{"compound": "yttrium gold selenide (YAuSe2)", "space_group": "Ama2", "method": "DFT-r2SCAN", "hole effective mass along the c axis [mₑ]": 0.16, "m*h,a [mₑ]": 1.2, "hole effective mass along [010] [mₑ]": 2.7}
{"compound": "Ca2GeP2", "space_group": "Cmc21", "method": "DFT-r2SCAN", "hole effective mass along [010] [mₑ]": 0.22, "m*h,a [mₑ]": 0.26, "hole effective mass along the c axis [mₑ]": 0.82}